Ga3AlN4 (space group Pm), (001)-plane biaxial strain: -1%; PET-OMat-S (machine-learned potential); energy relative to the unstrained cell 2.798 meV/atom; mean in-plane stress, positive in tension -3.903 GPa